Calculated properties

According to CCSD(T)//ωB97X-D3(BJ), the gas-phase dissociation InMe2(NMe2) → InMe(NMe2) + CH3 (remark: not checked against measurements) has a bond dissociation energy at 0 K of 2.75 eV.
According to B2GP-PLYP-D3(BJ)//ωB97X-D3(BJ), the gas-phase dissociation Ta(O)Me2 → TaMe2 + O (remark: not checked against measurements; spin-contaminated) has a bond dissociation energy at 0 K of 8.46 eV.
At the B2GP-PLYP-D3(BJ)//ωB97X-D3(BJ) level, the unimolecular decomposition of (CF3)2CHOH(g) to CF3CH(O)CF3(g) and H(g) (parent molecule: hexafluoroisopropanol) (remark: not checked against measurements) shows a bond dissociation energy at 0 K of 4.60 eV.
At the ωB97M-V//ωB97X-D3(BJ) level, the gas-phase dissociation CdMe → Cd + CH3 (remark: not checked against measurements) shows a bond dissociation energy at 0 K of 0.47 eV.
According to ωB97M-V//ωB97X-D3(BJ), the gas-phase dissociation AlCl(NMe2) → AlCl + NMe2 (remark: not checked against measurements) has a bond dissociation energy at 0 K of 1.69 eV.
At the PBE0-D3(BJ)//ωB97X-D3(BJ) level, the gas-phase dissociation ZnCl(iPr-amd) → Zn(iPr-amd) + Cl (iPr-amd: N,N'-diisopropylacetamidinato) (remark: not checked against measurements) shows a bond dissociation energy at 0 K of 4.66 eV.
According to PBE0-D3(BJ)//ωB97X-D3(BJ), the unimolecular decomposition of TiCl4(g) to TiCl3(g) and Cl(g) (remark: not checked against measurements) has a bond dissociation energy at 0 K of 3.79 eV.
According to CCSD(T)//ωB97X-D3(BJ), the gas-phase dissociation MoH(CO) → MoH + CO (remark: not checked against measurements) has a bond dissociation energy at 0 K of 0.84 eV.
According to B2GP-PLYP-D3(BJ)//ωB97X-D3(BJ), the gas-phase dissociation GaMe2(OSiMe3) → GaMe2 + OSiMe3 (remark: not checked against measurements) has a bond dissociation energy at 0 K of 4.99 eV.
According to ωB97M-V//ωB97X-D3(BJ), the gas-phase dissociation SH(OMe) → SH + OCH3 (remark: not checked against measurements) has a bond dissociation energy at 0 K of 2.53 eV.
At the CCSD(T)//ωB97X-D3(BJ) level, the unimolecular decomposition of BCl3(OH2)(g) to BCl2(OH2)(g) and Cl(g) (remark: not checked against measurements) shows a bond dissociation energy at 0 K of 4.95 eV.
According to r2SCAN-D4//ωB97X-D3(BJ), the unimolecular decomposition of Ge(GeH3)Cl3(g) to Ge(GeH3)Cl2(g) and Cl(g) (remark: not checked against measurements) has a bond dissociation energy at 0 K of 3.78 eV.
According to ωB97M-V//ωB97X-D3(BJ), the unimolecular decomposition of TaOI(g) to TaI(g) and O(g) (remark: not checked against measurements; a ground state's spin is unsure) has a bond dissociation energy at 0 K of 8.24 eV.
At the ωB97M-V//ωB97X-D3(BJ) level, the gas-phase dissociation GeCl2(NEtMe) → GeCl(NEtMe) + Cl (remark: not checked against measurements) shows a bond dissociation energy at 0 K of 1.95 eV.
According to B2GP-PLYP-D3(BJ)//ωB97X-D3(BJ), the gas-phase dissociation ZnH(tBu) → ZnH + tBu (remark: not checked against measurements) has a bond dissociation energy at 0 K of 2.53 eV.
At the B2GP-PLYP-D3(BJ)//ωB97X-D3(BJ) level, the unimolecular decomposition of CoCl2Br(g) to CoCl2(g) and Br(g) (remark: not checked against measurements) shows a bond dissociation energy at 0 K of 1.16 eV.
According to r2SCAN-D4//ωB97X-D3(BJ), the gas-phase dissociation Co(CO)2(NO)(CNMe) → Co(CO)(NO)(CNMe) + CO (CNMe: methyl isocyanide) (remark: not checked against measurements) has a bond dissociation energy at 0 K of 1.90 eV.
According to CCSD(T)//ωB97X-D3(BJ), the unimolecular decomposition of ClNO2(g) to NO2(g) and Cl(g) (remark: not checked against measurements) has a bond dissociation energy at 0 K of 1.40 eV.
At the PBE0-D3(BJ)//ωB97X-D3(BJ) level, the gas-phase dissociation CHCl2I → CCl2I + H (remark: not checked against measurements) shows a bond dissociation energy at 0 K of 3.71 eV.
At the ωB97M-V//ωB97X-D3(BJ) level, B(CF3)2(g) dissociating to B(CF3)(g) and CF3(g) (remark: not checked against measurements) shows a bond dissociation energy at 0 K of 3.24 eV.
According to ωB97M-V//ωB97X-D3(BJ), the gas-phase dissociation YH(vinyl)2 → YH(vinyl) + C2H3 (remark: not checked against measurements) has a bond dissociation energy at 0 K of 3.63 eV.
According to PBE0-D3(BJ)//ωB97X-D3(BJ), the gas-phase dissociation InH2(OSiMe3) → InH(OSiMe3) + H (remark: not checked against measurements) has a bond dissociation energy at 0 K of 2.79 eV.
At the B2GP-PLYP-D3(BJ)//ωB97X-D3(BJ) level, the gas-phase dissociation Y(vinyl)Cl2 → YCl2 + C2H3 (remark: not checked against measurements) shows a bond dissociation energy at 0 K of 3.47 eV.
According to PBE0-D3(BJ)//ωB97X-D3(BJ), the unimolecular decomposition of GeH2Br(g) to GeHBr(g) and H(g) (remark: not checked against measurements) has a bond dissociation energy at 0 K of 1.92 eV.
At the B2GP-PLYP-D3(BJ)//ωB97X-D3(BJ) level, Ir(OH)3(g) dissociating to Ir(OH)2(g) and OH(g) (remark: not checked against measurements; a ground state's spin is unsure) shows a bond dissociation energy at 0 K of 3.37 eV.
According to B2GP-PLYP-D3(BJ)//ωB97X-D3(BJ), the gas-phase dissociation AlCl3(NCMe) → AlCl2(NCMe) + Cl (NCMe: acetonitrile) (remark: not checked against measurements) has a bond dissociation energy at 0 K of 5.29 eV.
At the ωB97M-V//ωB97X-D3(BJ) level, the unimolecular decomposition of RhH2F(g) to RhH2(g) and F(g) (remark: not checked against measurements; a species has a lower, rearranged form) shows a bond dissociation energy at 0 K of 3.64 eV.
According to CCSD(T)//ωB97X-D3(BJ), the gas-phase dissociation SnH3(NCO) → SnH3 + NCO (remark: not checked against measurements) has a bond dissociation energy at 0 K of 3.94 eV.
According to B2GP-PLYP-D3(BJ)//ωB97X-D3(BJ), the unimolecular decomposition of VO(OH)2(g) to V(OH)2(g) and O(g) (remark: not checked against measurements) has a bond dissociation energy at 0 K of 6.26 eV.
At the PBE0-D3(BJ)//ωB97X-D3(BJ) level, the gas-phase dissociation SnCl2(OH)2 → SnCl(OH)2 + Cl (remark: not checked against measurements) shows a bond dissociation energy at 0 K of 3.59 eV.
At the ωB97M-V//ωB97X-D3(BJ) level, the gas-phase dissociation Si2H5 → SiH3SiH + H (remark: not checked against measurements) shows a bond dissociation energy at 0 K of 2.91 eV.
At the B2GP-PLYP-D3(BJ)//ωB97X-D3(BJ) level, Ti(NH2)2(g) dissociating to Ti(NH2)(g) and NH2(g) (remark: not checked against measurements) shows a bond dissociation energy at 0 K of 4.06 eV.